First-principles data

- Cl-passivated Si(111) (one Cl per top-layer Si), recoil ejection of Cl from the surface, kick 25° from the outward normal at a random open azimuth to the Cl atom, which has 1 Cl-Si bond to the surface and is outermost, 1.15 nm² cell at 0 K: r²SCAN (remark: this method missed its lab check on differences between elements' cohesive energies) single-point removal energy of neutral Cl with no geometry optimization 4.02 eV